Computed values

PBE+D3(BJ) predicts that Sn4Se5Te3 (Cm) has a computed bandgap of 0.0 eV.
GGA-PBE predicts that ScBa2NbO6 (P4/mmm) (+3% biaxial strain in the (001) plane) has a computed bandgap of 0.6 eV.
When unstrained ScN (Fm-3m) is measured, the band gap is 0.9 eV. HSE gives scandium nitride (No. 186) (same cell size and shape as InN) a computed bandgap of 4.0 eV.
HSE predicts that AlInPAs (No. 25) has a computed bandgap of 1.8 eV.
GGA-PBEsol predicts that CdB2ZrO6 (No. 148) (under biaxial strain of -1% in the (0001) plane) has a computed bandgap of 4.1 eV.
GGA-PBE predicts that WTiO5 (No. 31) (under biaxial strain of -0.75% in the (100) plane) has a computed bandgap of 0.9 eV.
GW (G0W0@PBE) predicts that H4NF (P63mc) (+1% biaxial strain in the (0001) plane) has a computed bandgap of 9.7 eV.
PBEsol+D3(BJ) predicts that InGaAl2O6 (R32) (R32 order with 100% unlike pairs) has a computed bandgap of 2.9 eV.
GFN1-xTB (tight binding) predicts that a 2D sheet of MoNbS3Se (uniaxial strain of +0.75% parallel to the shortest primitive vector) has a computed bandgap of 0.0 eV.
HSE predicts that TiSi3O8 (C2/m) has a computed bandgap of 3.5 eV.
r²SCAN gives GaScO3 (No. 194) a computed bandgap of 3.5 eV.
WC predicts that SnMg2SiN4 (No. 82) (+1.5% axial strain in the [100] direction) has a computed bandgap of 2.2 eV.